Simulation summary

DFT-LDA predicts that ZrIr$_{2}$In (space group No. 139) has an enthalpy of formation of -0.7 eV/atom.
GGA-PBEsol predicts that Sr$_{3}$Y$_{4}$O$_{9}$ (space group No. 146) has an average volume per atom of 16 Å³/atom.
PET-OMat-S (machine-learned potential) gives Rb2CsKAg4S4 (space group C2/m) a softest optical mode frequency at q = 0 (negative if unstable) of 41.12 cm⁻¹.
BEEF-vdW gives Be4Te3Se (space group Amm2) a calculated minimum direct band gap of 2.109 eV.
BLYP predicts that SrLaAuSTe2 (space group Cmcm) (-1.6% biaxial strain in the (001) plane) has a calculated minimum direct band gap of 0.888 eV.
revM06 gives ZrHgSe$_{2}$ (space group No. 166) a calculated band gap E$_{g}$ of 2.1 eV.
GGA-PBEsol predicts that SrHOI (space group P63mc) has a softest optical mode frequency at q = 0 (negative if unstable) of 26.34 cm⁻¹, a mean clamped-ion dielectric constant of 3.615, a static refractive index n(0) averaged over directions of 1.901 and a n$_{e}$ − n$_{o}$ of -0.017.
PET-OMAD-S (machine-learned potential) predicts that LiMgAs (space group F-43m) has an enthalpy of formation of -0.7 eV/atom.
r²SCAN predicts that MgSnP$_{2}$ (space group No. 122) (+2.4% [110] uniaxial strain) (remark: without LO-TO splitting) has a maximum zone-center phonon frequency (no LO-TO splitting) of 358 cm⁻¹.
GGA-PBEsol predicts that Rb2AgRhF6 (space group Fm-3m) has an average volume per atom of 16 Å³/atom.
TPSS predicts that L11 PtCu (space group R-3m) (at 3 GPa) has an average volume per atom of 13 Å³/atom.
r2SCAN+D3(BJ) predicts that Au$_{4}$Si (space group No. 121) has an average volume per atom of 18 Å³/atom.